Computed values

According to DFT-r2SCAN, vacancy-assisted diffusion of substitutional Zn on La sites in hexagonal La₂O₃ [P3̄m1] (path: the lowest for long-range travel within one plane, charge -4) (remark: the pair may not be bound; a rival form or path lies close; not checked against measurements) has a migration energy E_m at ΔV/V_0 = -1.5% (hydrostatic) of 1.441 eV, a migration energy at +2% biaxial strain in the (001) plane of 1.508 eV, a minimum hopping barrier among orientations at ε = -1% under uniaxial stress σ ∥ [100] of 1.336 eV and a minimum hopping barrier among orientations at ε = +1% under uniaxial stress σ ∥ [100] of 1.381 eV.

According to DD-r2SCAN, a vacancy of O next to a vacancy of Zn in InGaZnO4 [P2/m] (with its cations ordered, in its lowest form at each charge) (remark: not checked against measurements) has a charge-state transition level (+1/+2) referenced to the VBM of 1.14 eV, a rate of change with pressure of E_T − E_V for the (+2/+1) level of -7 meV/GPa and a linear pressure coefficient of E_CBM − ε(+2/+1) of 30 meV/GPa.